Computed values

formula	case	theory	remark	result
a free-standing (001) film of 6 cation layers cut from polar orthorhombic (Pca21) ZrO2	polar axis c, with 1 × (O added as a peroxide) on each face per 27 Å² cell, faces named by its polarization as cut	r²SCAN+rVV10	not checked against measurements; the film left that phase as it relaxed, and what it became depends on the search	mean bond length in cation layer 1 (counted from the polarization's positive face) 2.118 Å; mean bond length in cation layer 2 (counted from the polarization's positive face) 2.133 Å; mean bond length in cation layer 3 (counted from the polarization's positive face) 2.136 Å; mean bond length in cation layer 4 (counted from the polarization's positive face) 2.136 Å; mean bond length in cation layer 5 (counted from the polarization's positive face) 2.134 Å; mean bond length in cation layer 6 (counted from the polarization's positive face) 2.120 Å
free-standing (011) slab of polar orthorhombic (Pca21) Hf0.5Zr0.5O2 with 4 cation layers	spontaneous polarization along c, Hf and Zr on alternating atomic planes, 1 F⁻ per 37 Å² added at the positive surface with an equal number of O exchanged for F at the negative one	r²SCAN+rVV10	not checked against measurements	mean bond length in cation layer 1 (counted from the polarization's positive face) 2.076 Å; mean bond length in cation layer 2 (counted from the polarization's positive face) 2.130 Å; mean bond length in cation layer 3 (counted from the polarization's positive face) 2.137 Å; mean bond length in cation layer 4 (counted from the polarization's positive face) 2.076 Å
free-standing (100) slab of polar orthorhombic (Pca21) HfO2 with 6 cation layers	polar axis along c, 2 HF adsorbed on each surface per 25 Å² cell	r²SCAN+rVV10	not checked against measurements	mean bond length in cation layer 1 (counted from the surface, mean of both faces) 2.106 Å; mean bond length in cation layer 2 (counted from the surface, mean of both faces) 2.132 Å; mean bond length in cation layer 3 (counted from the surface, mean of both faces) 2.131 Å
freestanding GaN thin film with (10-10) orientation and 6 cation layers derived from the wurtzite structure (P63mc)	2×1 in-plane cell, uptake of 3 HF per face per 33 Å²	r²SCAN+rVV10	not checked against measurements	mean bond length in cation layer 1 (counted from the surface, mean of both faces) 1.915 Å; mean bond length in cation layer 2 (counted from the surface, mean of both faces) 1.948 Å; mean bond length in cation layer 3 (counted from the surface, mean of both faces) 1.948 Å
self-standing TiO2(001) film of 6 cationic layers derived from the bulk brookite structure	indexed with a = 9.2 Å, b = 5.4 Å, c = 5.1 Å, clean slab biaxially strained by +2%	r²SCAN+rVV10	not checked against measurements	mean bond length in cation layer 1 (counted from the surface, mean of both faces) 1.839 Å; mean bond length in cation layer 2 (counted from the surface, mean of both faces) 1.917 Å; mean bond length in cation layer 3 (counted from the surface, mean of both faces) 1.947 Å
freestanding (101)-oriented rutile GeO2 (P42/mnm) film 6 cation layers thick	2×1 in-plane cell, uptake of 2 H2O per face per 46 Å²	r²SCAN+rVV10	not checked against measurements	mean bond length in cation layer 1 (counted from the surface, mean of both faces) 1.875 Å; mean bond length in cation layer 2 (counted from the surface, mean of both faces) 1.887 Å; mean bond length in cation layer 3 (counted from the surface, mean of both faces) 1.887 Å